{"formula": "Ir(100)/NbFeSb(100) interface", "xc": "r²SCAN+rVV10", "remark": "this method failed a lab check: work of separation", "interface separation energy [J/m2]": 4.92}
{"formula": "GaN covered by amorphous Ta0.9Sn0.1O2.45", "xc": "dielectric-dependent PBE0", "remark": "a learned potential made the glass", "calculated gate dielectric bandgap [eV]": 5.657}
{"formula": "BaMoO3(100)/Sc2Si2O7(110) interface", "xc": "r²SCAN+rVV10", "closest atomic contact across the interface [Å]": 2.07, "interface dipole Δ [eV]": -0.60}
{"formula": "P-3m1 Ge2Sb2Te5(0001) on Pna21 ZnSiN2(010)", "xc": "r²SCAN+rVV10", "interface separation energy [J/m2]": 0.45, "closest atomic contact across the interface [Å]": 2.80, "interface dipole Δ [eV]": -0.79}
{"formula": "Ag(111)/OsO2(101) interface", "xc": "r²SCAN+rVV10", "work of interfacial separation per unit area [J/m2]": 1.32, "min(W_sep, 2γ_metal) [J/m2]": 1.32, "Young contact angle θ_Y [deg]": 86, "equilibrium interfacial distance d_0 [Å]": 2.02}
{"formula": "SrN2O6(111)/cubic HfO2(111) heterojunction", "xc": "r²SCAN+rVV10 with HSE06 band edges", "valence-band offset (SrN2O6 minus HfO2) [eV]": -2.20, "conduction-band offset (SrN2O6 minus HfO2) [eV]": -1.85}
{"formula": "Cl as an interstitial at the interface of MoSi2(110) on Si(111)", "case": "0.49×10¹⁴ per cm²", "xc": "r2SCAN meta-GGA", "remark": "another sort of site lies lower; a nearly equal site gives another shift; an idealized interface; this method failed its lab check", "change in n-type Schottky barrier height (doped − undoped) [eV]": -0.02}
{"formula": "LiCl(100)/RbNdO2(10-14) heterojunction", "xc": "r²SCAN+rVV10 with HSE06 band edges", "remark": "4f levels left out", "valence-band offset (LiCl minus RbNdO2) [eV]": -1.90, "conduction-band offset (LiCl minus RbNdO2) [eV]": 1.21}